At the PBEsol level, monoclinic RbTaO3 [C2/m] (+3.6% uniaxial strain along [010], other dimensions held) (remark: doubtful) shows a CBM effective mass of 2.70 mₑ.